First-principles data

compound  symmetry  case  theory  remark  result  experiment
NaP3O8  C2/m  -  DFT (PBEsol)  -  average electronic part of the relative permittivity 2.727; optical absorption threshold at 10 per micron 6.380 eV; reflectance R at λ = 589 nm 6.992 %; refractive index at 589 nm 1.719; extinction coefficient at 589 nm 0.000; refractive index at 193 nm 2.010  -
Zr3Pt4As4  I-42m  -  r2SCAN+D3(BJ)  doubtful  average electronic part of the relative permittivity 17.35; directionally averaged long-wavelength refractive index 4.166  -
Na2H4InO4Cl  P4/nmm  -  EV93  -  average electronic part of the relative permittivity 2.427; directionally averaged long-wavelength refractive index 1.558; optical anisotropy Δn (ne − no) -0.019  -
K5AuP2  R-3m  -  DFT (PBEsol)  doubtful  average electronic part of the relative permittivity 6.116; directionally averaged long-wavelength refractive index 2.473  -
rhombohedral KNbO3  R3m  +1% biaxial strain in the (10-10) plane  DFT-LDA  -  average electronic part of the relative permittivity 5.423; directionally averaged long-wavelength refractive index 2.329  unstrained KNbO3 (Amm2): electronic permittivity 4.5 (single crystal, at 1060 nm, square of refractive index at 1.06 um), refractive index 2.33 (at 633 nm)
Sc2Ge2S7  C2/m  -  HLE16  doubtful  average electronic part of the relative permittivity 7.737; directionally averaged long-wavelength refractive index 2.782  -
Sr2ZrPbO6  Pmna  -  DFT (PBEsol)  doubtful  average electronic part of the relative permittivity 5.308; directionally averaged long-wavelength refractive index 2.304  -
SnO2  P21/c  -  DFT (PBEsol)  doubtful  average electronic part of the relative permittivity 4.979; directionally averaged long-wavelength refractive index 2.232  SnO2 (rutile, P42/mnm): electronic permittivity 4, refractive index 2 (approximate)
MgCdHg2S4  Pmm2  -  DFT (PBEsol)  doubtful  average electronic part of the relative permittivity 8.039; directionally averaged long-wavelength refractive index 2.835  -
Ca2TeF2  P-3m1  -  DFT-LDA  doubtful  average electronic part of the relative permittivity 4.450; directionally averaged long-wavelength refractive index 2.110  -
Pb2MgZnS4  Pmm2  -  DFT (PBEsol)  doubtful  average electronic part of the relative permittivity 11.69; directionally averaged long-wavelength refractive index 3.419  -
KAcFeH6  P3m1  -  DFT (PBEsol)  doubtful  average electronic part of the relative permittivity 6.641; directionally averaged long-wavelength refractive index 2.577  -